First-principles data

Σ73 (11 -3 4)[11-2] symmetric tilt grain boundary in bcc W | DFT (PBEsol) (remark: not checked against measurements) | work of separation: 5.48 J/m²
the gas-phase ion-pair formation e⁻ + EtC≡CEt → CH3CH2CCCH2CH2⁺ (rearranged) + H⁻ + e⁻, parent molecule: 3-hexyne | r2SCAN-D4//ωB97X-D3(BJ) (remark: not checked against measurements) | thermochemical threshold energy at 0 K: 9.83 eV
ring opening of Si(OH)2O(SiH2O)2, a cluster model of strained SiO2, by OH⁻ in aqueous solution at the Si–O bond of Si(OH)2-O, 3 further explicit waters, etchant at 1 mol/L, an alternative to the lowest path found, associative path | ωB97M-V/C-PCM//B3LYP-D4 (remark: this method missed its lab check) | Gibbs energy barrier at 25 °C (largest rise from the reactants or any minimum reached first): 64.9 kJ/mol
reaction of NH2OH with Si(OH)3(SiH3) in water to give Si(OH)3(ONH2) and SiH4, undissociated molecules at 1 mol/L in pure water, no explicit solvent | DLPNO-CCSD(T)/CBS//B3LYP-D4 plus ωB97M-V/SMD solvation (remark: checked against only a few measurements) | Gibbs energy of reaction at 25 °C: -112.9 kJ/mol